Computed values

GGA-PBEsol gives trigonal MgCd3Zn2S6 in P3m1, no. 156 a C13 of 47.08 GPa, a C33 of 114.7 GPa, a C44 of 16.83 GPa, a Hill-averaged Poisson ratio of 0.359, a longitudinal wave velocity of the polycrystalline aggregate of 4.673 km/s and a polycrystalline transverse sound velocity of 2.192 km/s. rVV10 gives tetragonal FeCoPd6 in P4/mmm, no. 123 a C13 of 139.7 GPa, a C33 of 213.0 GPa, a C44 of 87.01 GPa, a maximum site-projected spin moment of 3.295 Bohr magnetons, a magnetocrystalline anisotropy energy (positive for an easy axis) of -0.006 meV atom⁻¹ and a K_MCA (> 0 for an easy axis) of -0.060 MJ/m³. AM05 predicts that rhombohedral LiLaSe2 in R-3m, no. 166 has a C13 of 23.06 GPa, a C33 of 51.83 GPa, a C44 of 20.98 GPa, a Hill-averaged Poisson ratio of 0.251, a longitudinal wave velocity of the polycrystalline aggregate of 3.781 km/s and a polycrystalline transverse sound velocity of 2.182 km/s. GGA-PBEsol gives rhombohedral platinum in R-3m, no. 166 a C13 of 222.7 GPa, a C33 of 375.7 GPa, a C44 of 32.82 GPa, a Hill-averaged Poisson ratio of 0.403, a longitudinal wave velocity of the polycrystalline aggregate of 4.120 km/s and a polycrystalline transverse sound velocity of 1.664 km/s. When Pt (Fm-3m) is measured, the Poisson's ratio is 0.377 (293 K) and the transverse speed of sound is 1730 m/s, or 1.73 km/s (293 K). When Pt (phase not stated) is measured, the longitudinal speed of sound is 3960 m/s, or 3.96 km/s (from measured elastic properties).